Calculated properties

| Formula | Space group | Functional | Average volume per atom [Å³ per atom] |
|---|---|---|---|
| MgTi2Zr | P4mm | PET-MAD-S 1.6 (machine-learned potential) | 20.1 |